When SnNiZnF6 (P312) is calculated with r²SCAN+U, the energy of formation is -2.40 eV per atom.
When Ba5(BO3)3(CN) (C2221) is calculated with DFT (r2SCAN), the energy of formation is -2.71 eV per atom.